## Si(100)-(2×1), with one H on each dimer atom, band of the antisymmetric Ir-O stretch of O bonded to C and Ir (mixed with the C-C stretch of CH3 bonded to C; one mode per cell) at the reacting site after the step Si-H* + Ir(acac)3 → Si-Ir(acac)2* + Hacac, 1.2 nm² cell
DFT (PBEsol) results
remark: the product may have lower forms
bond length averaged over the stretching bonds: 1.995 Å